{"compound": "Ba2Au5In3", "space_group": "Ibam", "method": "r²SCAN", "occupation n_5p per In atom": 2.5, "In 5p-band center vs. E_F (occupied states) [eV]": -2.89}
{"compound": "Sr3Ga2S6", "space_group": "C2/c", "method": "r²SCAN", "occupation n_4s per Ga atom": 0.9, "Ga 4s-band center vs. VBM (occupied states) [eV]": -7.44, "occupation n_4p per Ga atom": 1.8, "occupation n_3p per S atom": 5.0, "S 3p-band center vs. VBM (occupied states) [eV]": -1.65}
{"compound": "Rb2PtTeS", "space_group": "Imm2", "method": "r²SCAN+rVV10", "occupation n_5p per Te atom": 4.7, "Te 5p-band center vs. VBM (occupied states) [eV]": -2.44, "occupation n_3p per S atom": 4.9, "S 3p-band center vs. VBM (occupied states) [eV]": -2.68}
{"compound": "V12Sn3Sb", "space_group": "Pmmm", "method": "r²SCAN", "occupation n_5s per Sb atom": 1.5, "Sb 5s-band center vs. E_F (occupied states) [eV]": -10.93, "occupation n_5p per Sb atom": 3.7, "Sb 5p-band center vs. E_F (occupied states) [eV]": -4.45}
{"compound": "BaGa2Sn3", "space_group": "P6/mmm", "method": "r²SCAN", "occupation n_5s per Sn atom": 1.5, "Sn 5s-band center vs. E_F (occupied states) [eV]": -6.76, "occupation n_5p per Sn atom": 2.6, "Sn 5p-band center vs. E_F (occupied states) [eV]": -3.20}
{"compound": "HfIrPtZn", "space_group": "I-4m2", "method": "r²SCAN", "occupation n_3d per Zn atom": 9.9, "Zn 3d-band center vs. E_F (occupied states) [eV]": -7.52}
{"compound": "AgGaSn", "space_group": "Imm2", "method": "r²SCAN", "occupation n_5s per Sn atom": 1.5, "Sn 5s-band center vs. E_F (occupied states) [eV]": -7.09, "occupation n_5p per Sn atom": 2.5, "Sn 5p-band center vs. E_F (occupied states) [eV]": -3.12}
{"compound": "Ca3Co2Cu2As4", "space_group": "P-3m1", "method": "r²SCAN", "occupation n_4p per As atom": 4.5, "As 4p-band center vs. E_F (occupied states) [eV]": -3.15}
{"compound": "Ag2ZnZr2F14", "space_group": "C2/m", "method": "r²SCAN", "occupation n_2p per F atom": 5.6, "F 2p-band center vs. VBM (occupied states) [eV]": -3.15}
{"compound": "NaLi2PuBi2", "space_group": "P-3m1", "method": "r²SCAN+rVV10", "occupation n_6d per Pu atom": 2.1, "occupation n_5f per Pu atom": 5.5, "Pu 5f-band center vs. E_F (occupied states) [eV]": -1.25, "occupation n_6s per Bi atom": 1.6, "Bi 6s-band center vs. E_F (occupied states) [eV]": -10.60, "occupation n_6p per Bi atom": 4.2}
{"compound": "C17H21NO", "space_group": "P-1", "method": "r²SCAN+rVV10", "occupation n_2p per C atom": 2.8, "C 2p-band center vs. VBM (occupied states) [eV]": -5.08, "occupation n_1s per H atom": 0.7, "H 1s-band center vs. VBM (occupied states) [eV]": -5.51, "occupation n_2p per O atom": 4.7, "O 2p-band center vs. VBM (occupied states) [eV]": -3.49}
{"compound": "LaMg2Au4In", "space_group": "R-3m", "method": "r²SCAN", "occupation n_5d per La atom": 2.2, "La 5d-band center vs. E_F (occupied states) [eV]": -2.30, "occupation n_4f per La atom": 0.2, "La 4f-band center vs. E_F (occupied states) [eV]": -2.29, "occupation n_5d per Au atom": 9.7, "Au 5d-band center vs. E_F (occupied states) [eV]": -4.88}
{"compound": "RbDyS2", "space_group": "R-3m", "method": "r²SCAN+rVV10", "occupation n_4p per Rb atom": 6.0, "Rb 4p-band center vs. VBM (occupied states) [eV]": -10.15, "occupation n_5d per Dy atom": 1.8, "occupation n_3p per S atom": 4.9, "S 3p-band center vs. VBM (occupied states) [eV]": -1.44}
{"compound": "Ce5Cm3N8", "space_group": "R-3m", "method": "r²SCAN", "occupation n_5d per Ce atom": 1.6, "Ce 5d-band center vs. E_F (occupied states) [eV]": -2.91, "occupation n_4f per Ce atom": 1.0, "Ce 4f-band center vs. E_F (occupied states) [eV]": -1.00, "number of electrons in occupied 6d states per curium atom": 1.5, "centre of gravity of the filled curium 6d states with respect to the Fermi energy [eV]": -2.81}
{"compound": "KLi3GeO4", "space_group": "P-1", "method": "r²SCAN", "occupation n_3p per K atom": 6.0, "K 3p-band center vs. VBM (occupied states) [eV]": -11.56, "occupation n_4s per Ge atom": 0.5, "Ge 4s-band center vs. VBM (occupied states) [eV]": -5.88, "occupation n_4p per Ge atom": 1.0, "Ge 4p-band center vs. VBM (occupied states) [eV]": -3.07}
{"compound": "Cs3Sr2CaCl9", "space_group": "P-3m1", "method": "r²SCAN+rVV10", "occupation n_5p per Cs atom": 6.0, "Cs 5p-band center vs. VBM (occupied states) [eV]": -6.04, "occupation n_3p per Cl atom": 5.8, "Cl 3p-band center vs. VBM (occupied states) [eV]": -0.83}
{"compound": "LiLaAmSbO6", "space_group": "P-1", "method": "r²SCAN", "occupation n_2p per O atom": 4.9, "O 2p-band center vs. VBM (occupied states) [eV]": -3.49}
{"compound": "ZnGa4Al4", "space_group": "I4/mmm", "method": "r²SCAN", "occupation n_3p per Al atom": 2.0, "Al 3p-band center vs. E_F (occupied states) [eV]": -4.82}
{"compound": "Y2Fe3Ni", "space_group": "R-3m", "method": "r²SCAN", "occupation n_4d per Y atom": 2.4, "Y 4d-band center vs. E_F (occupied states) [eV]": -2.21, "occupation n_3d per Fe atom": 6.7, "Fe 3d-band center vs. E_F (occupied states) [eV]": -2.59, "occupation n_3d per Ni atom": 8.8, "Ni 3d-band center vs. E_F (occupied states) [eV]": -2.38}
{"compound": "MgPd5Bi", "space_group": "P4/mmm", "method": "r²SCAN", "occupation n_4d per Pd atom": 9.4, "Pd 4d-band center vs. E_F (occupied states) [eV]": -2.54, "occupation n_6s per Bi atom": 1.7, "Bi 6s-band center vs. E_F (occupied states) [eV]": -11.35, "occupation n_6p per Bi atom": 3.1, "Bi 6p-band center vs. E_F (occupied states) [eV]": -3.49}
{"compound": "Sr2PtCmO6", "space_group": "P2_1/c", "method": "r²SCAN", "occupation n_2p per O atom": 5.0, "O 2p-band center vs. E_F (occupied states) [eV]": -2.97}
{"compound": "La2Ni2Sb", "space_group": "P4/mbm", "method": "r²SCAN", "occupation n_5d per La atom": 2.3, "La 5d-band center vs. E_F (occupied states) [eV]": -2.40, "occupation n_4f per La atom": 0.2, "La 4f-band center vs. E_F (occupied states) [eV]": -1.48, "occupation n_3d per Ni atom": 8.9, "Ni 3d-band center vs. E_F (occupied states) [eV]": -1.65}
{"compound": "orthorhombic AgSCN", "method": "r²SCAN", "occupation n_4d per Ag atom": 9.9, "Ag 4d-band center vs. VBM (occupied states) [eV]": -2.68, "occupation n_2p per C atom": 2.1, "C 2p-band center vs. VBM (occupied states) [eV]": -4.97, "occupation n_2p per N atom": 3.7, "N 2p-band center vs. VBM (occupied states) [eV]": -4.45}
{"compound": "Ca2Ir3ZnGa4", "space_group": "P-4m2", "method": "r²SCAN", "occupation n_4p per Ga atom": 2.4, "Ga 4p-band center vs. E_F (occupied states) [eV]": -3.42}